{"compound": "short-circuited Ru(0001)/Hf0.5Zr0.5O2(111)/Ru(0001) capacitor with a polar Pca2_1 film", "system": "6 cation planes thick, ordered alloy, hcp Ru strained to fit the film, abrupt single-domain model, polarization counted from cubic fluorite, polarized from bottom to top, with one added O atom just above cation plane 1 from the bottom (by its place in the cubic fluorite), one per 45 Å², neutral cell", "method": "LDA on r2SCAN+rVV10 geometries", "remark": "not checked against measurements; the defect is spread over several sites", "formation energy of the added O (relative to O2 at 0 K, uncorrected) [eV]": -2.26}